Simulation summary

compound & space group & case & functional & result \\
\hline
TaGa$_2$ & #63 & - & r2SCAN & magnetization M 0.00 Bohr magnetons per atom \\
Ag$_2$CuAsS$_4$ & #82 & - & r²SCAN with independent particles and HSE06's gap, at long wavelengths & independent-particle birefringence Δn in the long-wavelength limit 0.038; zero-frequency IPA refractive index n(0) 2.78 \\
Mg2OS & Pmmn & - & HSE06 & lattice thermal conductivity along the most conductive direction at 300 K from the Boltzmann transport equation with HSE06 11.15 W/(m K) \\
Cu2MgIn2S5 & C2221 & - & at 0 K, r²SCAN & maximum r$_{ij}$^S 1.63 pm/V; clamped n³r along the optimal direction 32.3 pm/V; highest ratio of constant-strain n³r to relative permittivity along the field 3.28 pm/V \\
ordered Mg$_{0.2}$Cd$_{0.8}$S & #82 & - & Boltzmann equation in r²SCAN+rVV10 & wave-like tunneling fraction of the lattice thermal conductivity at 300 K from the Boltzmann transport equation with r2SCAN 1.43 %; lattice thermal conductivity anisotropy ratio κ$_{max}$/κ$_{min}$ at 300 K (BTE, r2SCAN) 1.26; minimum over directions of the lattice thermal conductivity κ$_l$ at 300 K from r2SCAN Boltzmann transport 5.81 W/(m K); average frequency-normalised phonon linewidth at 300 K (Boltzmann transport, r2SCAN) 1.20 %; r2SCAN BTE lattice thermal conductivity at 300 K, averaged over x, y and z 6.81 W/(m K) \\
Cu2Al2Se3S & C2 & - & r²SCAN+rVV10 & modulus of elasticity in shear 33 GPa; modulus of elasticity in tension 86 GPa \\
MgPd2Sn2 & P-3m1 & (11-20) surface & r2SCAN & work function 4.28 eV \\
Ti$_2$ZnGe$_3$ & #38 & - & r2SCAN & V/N 15.7 Å³/atom \\
LiLa$_2$MoO$_6$ & #14 & - & r²SCAN+U with the gap of HSE06, with independent particles & optical constant k of the film at 193 nm 0.88; index of refraction of the film at 193 nm 2.39 \\
Zn$_2$BeO$_3$ & #44 & - & r²SCAN+rVV10 & V/N 9.8 Å³/atom \\
MnO(SeO$_4$) & #15 & - & r2SCAN & maximum magnetic moment on an individual atom 2.17 μB; saturation magnetic polarisation J$_s$ 0.00 T; E(lowest non-FM order) − E(FM) -107 meV per magnetic atom \\
Dy$_2$CO(10$\bar{1}$7) surface & #166 & - & r2SCAN & surface energy 1.28 J/m^2 \\
YVO4 & I41/amd & element: O & r²SCAN, harmonic & single-axis r.m.s. atomic displacement √⟨u²⟩ of O at T = 298 K (r2SCAN meta-GGA) 0.096 angstrom \\
SrSc2Te4 & Pnma & - & HSE06 & theoretical lowest direct bandgap 1.08 eV \\
Hf$_3$Al & #194 & - & r2SCAN & magnetization M 0.00 Bohr magnetons per atom \\
Zr2CdTl & P4/mmm & - & r2SCAN & K$_0$ 99 GPa \\
Th$_2$Hg & #140 & - & r²SCAN+rVV10 & magnetization M 0.00 Bohr magnetons per atom \\
YBiO3 & R3c & - & rev-vdW-DF2 & enthalpy of formation -2.52 eV/atom \\
TiW$_3$P$_4$ & #6 & - & PBEsol & V/N 14.4 Å³/atom \\
lautite (CuAsS) & - & - & r2SCAN & magnetization M 0.00 Bohr magnetons per atom \\
trilithium vanadate & #31 & carriers: both & HSE06 & min[E$_{VB1}$(k) − E$_{VB2}$(k)] for the top two valence bands near the VBM (HSE06) 0.00 eV; average effective mass of the heavier carrier (HSE06) 16.08 m_e \\
Sc$_3$MgCu$_4$ & #123 & - & r2SCAN & density 5.17 g/cc; energy relative to competing phases 23 meV atom⁻¹; cohesive energy (E$_{coh}$) 3.88 eV/atom; density of states at the Fermi level 0.63 per eV per atom \\
GdMgSn & #139 & - & r2SCAN & K$_0$ 60 GPa \\
Sr$_3$ZnO$_4$ & #167 & - & TASK & TASK-calculated energy separation between the lowest direct gap and the fundamental gap 0.00 eV \\